At the r2SCAN with semicore states level, an O atom (bonded to 1 In, 1 Ga and 2 Zn at 1.86 to 2.18 Å) in amorphous InGaZnO4 (cooled at 3 K/ps) (defect-free, quenched sample 6) (remark: such values missed their lab check; a learned potential made the glass; the sign means little, as η is near 1) shows a nuclear quadrupole coupling constant C_Q of ¹⁷O of -3.44 MHz.
According to DFT (LDA), an AgSbP2Se6 monolayer with the CuInP2S6 prototype structure (uniform polarization reversal at fixed lattice) (remark: not checked against measurements) has a switching barrier of 68.39 meV per 10-atom cell.
According to r2SCAN+rVV10, the removal of one surface atom as Ta(g) on O adsorbed on clean cubic TaN(100), coverage 5.2 nm⁻² (0.77 nm² cell) (remark: not checked against measurements; a rebuilt layer, which a real surface needn't reach; an upper bound; r2SCAN+rVV10's magnetism here may be an artefact; the starting surface has a lower form) has a lowest removal energy found among the sites, with any ligands supplied by the surface of 11.42 eV.
At the RPBE//rev-vdW-DF2 level, the reaction Al(acac)Cl* → Al(acac)* + Cl* on Al/Cu-terminated η2-CuAl(001) (axes b < c < a) (acac: acetylacetonate) (remark: this method puts whole depositions too far uphill) shows a surface reaction energy ΔE, each adsorbate in its own cell of 0.64 eV.
According to CCSD(T)//ωB97X-D3(BJ), the gas-phase dissociative ionization e⁻ + InF3(NCMe) → InF2(NCMe)⁺ + F + 2 e⁻ (NCMe: acetonitrile) (remark: not checked against measurements) has a thermochemical onset at 0 K of 12.02 eV.
At the LAK with a full core hole on r2SCAN geometries level, an O atom (neighbours Zn at 1.97 Å (which has 5 O), In at 2.06 Å (5 O), In at 2.12 Å (6 O)) in amorphous phase of In-Ga-Zn-O with 1:2:1 cation stoichiometry (defect-free, quenched sample 7, 1 eV broadening, energy scale calibrated to ZnO's measured peak) (remark: such values missed their lab check; a learned potential made the glass) shows an O K-edge absorption threshold (taken at a cross-section of 0.25 Mb) of 531.04 eV, an O K-edge XAS centroid (528–548 eV) of 538.24 eV, a 1st peak energy in O K-XANES (of 3 peaks) of 532.9 eV, a photon energy of O K-edge absorption peak 2 of 3 of 538.9 eV and an O K-edge XAS peak energy E_peak (3rd of 3) of 545.3 eV.
According to RPBE//rev-vdW-DF2, the surface reaction HI_ad → H_ad + I_ad on Mo(110) in the presence of 6.2 preadsorbed Br per nm² (1.12 nm² cell) (remark: not checked against measurements) has a surface reaction energy ΔE, each adsorbate in its own cell of -2.13 eV.
At the G0W0@ωB97X-D3(BJ)//ωB97X-D3(BJ) level, gaseous EtSH (name: ethanethiol) shows an IE of occupied level 7, numbered from the top with degenerate levels merged of 16.3 eV.
According to HISS, H interstitial close to the Si(001)/Si2N2O interface (2.7 Å into the Si from interface 1, bonded to 1 N at charge +1, bonded to 1 Si at charge -1) (remark: one site in one model; its depth differs with its charge; the same calculation in HSE06 missed its lab check) has a spacing of the (q/q−1) and (q+1/q) charge transition levels, U_eff = ε(q/q−1) − ε(q+1/q), at q = 0 of -0.52 eV.
At the r2SCAN+rVV10 with HSE06 band edges level, the Se_S defect in wurtzite cadmium sulfide in P63mc, hexagonal (in the growth that favours it most, with chemical potentials relative to the elements of 0 eV for Se and -0.12 eV for S) (remark: not checked against measurements) shows a defect formation energy at the valence band maximum (q = +2) of 0.61 eV, a defect formation energy at the valence band maximum (q = 0) of 0.03 eV and a defect formation energy at mid-gap of 0.03 eV.
At the DFT-HSE06 level, a vacancy of O next to a vacancy of O in rutile GeO2 in P42/mnm (charge +1, spin 1/2, about C2h symmetry, nucleus: Ge with 4 O at 1.86 to 1.97 Å, with the most spin, mean of 2 alike) shows a ⁷³Ge NQCC (eQV_zz/h) of 57.7 MHz, an asymmetry of the EFG tensor of 0.50, a Voronoi spin population of the atom of 0.266 electrons, a l = 0 projected spin population in the atom's PAW sphere of 0.160 electrons, a net p-electron spin within the atom's projector augmented-wave sphere of 0.054 electrons and a d-orbital spin population in the atom's PAW sphere of 0.005 electrons.
At the DFT-PBEsol level, the band of the bend of SiH bonded to Cl and two Ir (the lower in wavenumber of 2 such; one mode per cell) at the reacting site before the step SiH2Cl* → SiH2* + Cl* (earlier: SiH2Cl2 dissociates at its bond to Cl) on bare Ir(111) (1.0 nm² cell) (remark: such values missed their lab check in r2SCAN+rVV10; one H had left the Si atom beforehand, which the equation doesn't show) shows a vibrational frequency in the harmonic approximation of 563 cm^-1.
According to transition-state theory on RPBE//r2SCAN+rVV10, the reaction O-SiH2(SiH3)* + H2O → O-SiH2(OH)* + SiH4 (co-reactant's ligand exchange; following O-H* + Si3H8 → O-SiH2(SiH3)* + SiH4; the grafted Si is bonded to one O of the surface) on α-cristobalite SiO2(101) with 4.9 single silanols per nm² (1.63 nm² cell) (remark: r2SCAN+rVV10 missed its lab check on barriers) has a log10(kf/s⁻¹) at 300 °C starting from the adsorbed pre-reaction complex of -1.9 and a log10(kf/s⁻¹) at 400 °C starting from the adsorbed pre-reaction complex of 0.1.
According to r2SCAN+rVV10, Si2Cl6 adsorbed on hydroxylated monoclinic HfO2(-111), with 2.3 terminal OH, 2.3 bridging OH and 2.3 H2O per nm² (coverage 0.76 per nm², reacted: split into Si2Cl4 (on O) and 2 × Cl (on Hf), 2 Si-Cl bonds opened) (remark: not checked against measurements; other products may be lower) has an adsorption energy of the reacted state relative to the gas-phase molecule (negative if exothermic) of -2.70 eV.
According to r2SCAN+rVV10 with HSE06 band edges, the Pt_Ge defect in cristobalite-like germanium diselenide in I-42d, tetragonal (with the pure elements as reservoirs) (remark: not checked against measurements) has a defect formation energy at mid-gap of 1.73 eV and a thermodynamically stable charge state at EF = E_VBM + Eg/2 of -1 e.
According to r2SCAN+rVV10, (Mg, Ti)-codoped w-GaN with Mg on 8.33% and Ti on 8.33% of cation sites ((0001) film at -2% biaxial strain, one quasi-random Ga40Mg4Ti4N48 cell, uniform polarization reversal through the layered hexagonal structure) (remark: not checked against measurements) has an energy barrier to polarisation reversal, ΔEb of 574.2 meV per formula unit, an energy difference between the reversed and initial states at fixed dopant positions of 3.3 meV per formula unit and a Ps = ΔP/2 along the c axis of 139.5 μC/cm2.